{"formula": "rhombohedral Nb4Si", "sg": "R-3", "xc": "DFT (PBEsol)", "volume [Å³ per atom]": 16}
{"formula": "monoclinic FeCoCsO4", "sg": "Cm", "xc": "hybrid DFT (HSE06)", "net moment [μB per atom]": 0.0}
{"formula": "trigonal ReHgCl6", "sg": "P3112", "xc": "r²SCAN+rVV10", "shear modulus [GPa]": 6, "Young's modulus [GPa]": 17}
{"formula": "cubic tungsten dinitride", "sg": "Pn-3m", "xc": "DFT (r2SCAN)", "net moment [μB per atom]": 0.0}
{"formula": "LiTi2(PO4)3", "sg": "R-3c", "case": "(01-12) surface", "xc": "DFT (r2SCAN)", "ionization potential [eV]": 7.7}
{"formula": "monoclinic AlMoO7P", "sg": "P21/c", "xc": "r²SCAN+rVV10", "energy of formation [eV per atom]": -2.5}
{"formula": "MgNi2GeO5", "sg": "C2/m", "xc": "r²SCAN+U", "theoretical least direct gap [eV]": 3.19}
{"formula": "orthorhombic dicalcium cuprate", "sg": "Immm", "xc": "DFT (r2SCAN)", "theoretical least direct gap [eV]": 1.34}
{"formula": "monoclinic Ru2CoFeAs8", "sg": "P2/m", "xc": "DFT (r2SCAN)", "net moment [μB per atom]": 0.0}
{"formula": "tetragonal Cr4NiMgS8(112) surface", "sg": "I-4m2", "xc": "DFT (r2SCAN)", "surface energy [J/m²]": 1.0}
{"formula": "YMn4Fe8", "sg": "Fmm2", "xc": "DFT (r2SCAN)", "net moment [μB per atom]": 1.5}
{"formula": "Mg2Cd3S5", "sg": "C2/m", "xc": "hybrid DFT (HSE06)", "theoretical least direct gap [eV]": 2.25, "theoretical band gap with spin-orbit coupling [eV]": 1.73}
{"formula": "P6N6Te", "sg": "P21/c", "xc": "the learned potential PET-MAD, at its own relaxed structure and not DFT's", "volume in a learned potential, at its own relaxed structure [Å³ per atom]": 14.76, "formation energy in a learned potential, at its own relaxed structures [eV per atom]": -0.123, "energy above rivals in a learned potential, at its own relaxed structures [meV per atom]": 177}
{"formula": "triclinic Hf2NiO5", "sg": "P-1", "xc": "r²SCAN+U", "density [g/cm³]": 8.76, "energy above competing phases [meV/atom]": 143}
{"formula": "hexagonal Nb2SiC", "sg": "P63/mmc", "xc": "DFT (r2SCAN)", "bulk modulus [GPa]": 217}
{"formula": "hexagonal Rh2MgCaO5", "sg": "P63/mmc", "xc": "DFT (r2SCAN)", "energy of formation [eV per atom]": -1.7}
{"formula": "orthorhombic Al4GeC2", "sg": "Pnma", "xc": "DFT (r2SCAN)", "energy of formation [eV per atom]": -0.1}
{"formula": "tetragonal manganese disilicide", "sg": "P4/mmm", "xc": "DFT (r2SCAN)", "volume [Å³ per atom]": 13}
{"formula": "monoclinic Zn3CrP4", "sg": "P21/c", "xc": "r²SCAN+rVV10", "net moment [μB per atom]": 0.0}
{"formula": "hexagonal Rh7Fe3O15", "sg": "P63/mcm", "xc": "r²SCAN+U", "gain of a non-collinear order over the lowest collinear one [meV per magnetic atom]": 19.9, "gain of a non-collinear order with the crystal held [meV per magnetic atom]": 17.2, "gain of a non-coplanar order over the lowest flat or collinear one [meV per magnetic atom]": 0.0, "gain of the lowest order found, collinear or not, over the try's own [meV per magnetic atom]": 19.9, "angle between the nearest spins that lie on no one line [°]": 122, "net moment per magnetic atom with spins free to turn [μB]": 0.00}
{"formula": "hexagonal InNiLa3S7", "sg": "P63", "xc": "DFT (r2SCAN)", "remark": "the magnetic order is undecided", "net moment [μB per atom]": 0.2}
{"formula": "tetragonal In5Ir2Co8Ti5", "sg": "I4/m", "case": "double counting: fixed, bands: r2scan, kelvin: 600", "xc": "r²SCAN+DMFT at 600 K with a fixed double counting, paramagnetic", "paramagnet's gap by DMFT [eV]": 0.0, "paramagnet's largest lasting local moment along one axis by DMFT [μB]": 0.49, "largest instantaneous local moment along one axis by DMFT [μB]": 1.56}
{"formula": "YGa3O6", "sg": "Pbca", "xc": "DFT (r2SCAN)", "energy of formation [eV per atom]": -2.5}
{"formula": "Cr(BF4)2", "sg": "P42/m", "xc": "r²SCAN+U+rVV10", "volume [Å³ per atom]": 12}
{"formula": "hexagonal NbTi2Cs2Te5", "sg": "P-6m2", "xc": "DFT (r2SCAN)", "energy of formation [eV per atom]": -0.8}
{"formula": "hexagonal Mo3InN5", "sg": "P-62m", "xc": "DFT (r2SCAN)", "net moment [μB per atom]": 0.0}
{"formula": "monoclinic Hf2MnCaSe6", "sg": "C2/m", "xc": "DFT (r2SCAN)", "density [g/cm³]": 6.01, "energy above competing phases [meV/atom]": 58, "cohesive energy [eV/atom]": 4.85}
{"formula": "tetragonal ZnCd2MgSi4As8", "sg": "P-4", "case": "light: 638, lifetime: 1, gap: HSE06, bands: semilocal", "xc": "HSE06, with r²SCAN's spin-orbit correction", "theoretical band gap in the cell [eV]": 1.76}
{"formula": "tetragonal RhFe2Ta", "sg": "P4/nmm", "xc": "DFT (r2SCAN)", "net moment [μB per atom]": 1.3}
{"formula": "monoclinic Lu2Sr3O6", "sg": "C2/m", "xc": "DFT (r2SCAN)", "density [g/cm³]": 6.62, "cohesive energy [eV/atom]": 6.07}
{"formula": "monoclinic SnZnAg2S3", "sg": "Pm", "xc": "r²SCAN+rVV10", "net moment [μB per atom]": 0.0}
{"formula": "La5In3", "sg": "P63/mcm", "xc": "DFT (r2SCAN)", "volume [Å³ per atom]": 35}